Calculated properties

When monoclinic Hg<sub>3</sub>ZnAu<sub>8</sub>O<sub>16</sub> (C2) is calculated with r2SCAN+rVV10 with the gap of HSE06, with independent particles, the film extinction coefficient at 633 nm is 0.00 and the index of refraction of the film at 633 nm is 2.79.
When ZnBeTe2 (Pna21) is calculated with r2SCAN with the gap of HSE06, with independent particles, the film extinction coefficient at 633 nm is 0.00 and the index of refraction of the film at 633 nm is 2.82.
We ran r2SCAN with the gap of HSE06, with independent particles on Mg2OSe (Pmmn) and found that its film extinction coefficient at 633 nm is 0.00 and its index of refraction of the film at 633 nm is 2.25.
When orthorhombic La<sub>13</sub>Bi<sub>11</sub>O<sub>24</sub>Se<sub>12</sub> (Amm2) is calculated with r2SCAN with the gap of HSE06, with independent particles, the film extinction coefficient at 633 nm is 0.00 and the index of refraction of the film at 633 nm is 2.75.
When monoclinic CaTi<sub>2</sub>SnO<sub>6</sub> (P2<sub>1</sub>/m) is calculated with r2SCAN with the gap of HSE06, with independent particles, the film extinction coefficient at 633 nm is 0.01 and the index of refraction of the film at 633 nm is 2.72.
We ran r2SCAN+rVV10 with the gap of HSE06, with independent particles on PbHgTi2O6 (P42/nmc) and found that its film extinction coefficient at 633 nm is 0.00 and its index of refraction of the film at 633 nm is 2.81.
We ran r2SCAN with the gap of HSE06, with independent particles on tetragonal AgCdInSiP<sub>2</sub>S<sub>2</sub> (P-42<sub>1</sub>m) and found that its film extinction coefficient at 633 nm is 0.00 and its index of refraction of the film at 633 nm is 2.90.
We ran r2SCAN with the gap of HSE06, with independent particles on tetragonal ordered Mg<sub>0.5</sub>Cd<sub>0.5</sub>S (P-4m2) and found that its film extinction coefficient at 633 nm is 0.00 and its index of refraction of the film at 633 nm is 2.20.